N-Si2Ga dangling bond near the polar GaN/Si3N4 interfaces, 1.3 Å into the amorphous Si3N4 from interface 1, the Ga face, (0001), of GaN against Si3N4, Fermi level at the VBM of GaN, against H2 molecules / HSE06 (remark: one site in one model; the carrier is trapped on other atoms nearby; not checked against measurements) / formation energy relative to the H-passivated site (q = 0) 2.24 eV
DB_In (back bonds to 2 As + 1 O) near the Al2O3/InAs interface on the In-terminated (001) face of InAs, 0.5 Å into the InAs from interface 2, the lower cation-terminated (001) face of InAs against Al2O3, Fermi level at the VBM of InAs, against H2 molecules / HISS (remark: one site in one model; a nearby site is lower; a lower state of another sort isn't counted; not checked against measurements) / formation energy relative to the H-passivated site (q = +1) -0.85 eV
N-Si2Ga dangling bond near the polar Al0.25Ga0.75N/Si3N4 interfaces, 1.3 Å into the amorphous Si3N4 from interface 1, the metal face, (0001), of Al0.25Ga0.75N against Si3N4, Fermi level at the VBM of Al0.25Ga0.75N, against H2 molecules / HISS (remark: one site in one model; the carrier is trapped on other atoms nearby; not checked against measurements) / formation energy relative to the H-passivated site (q = 0) 2.28 eV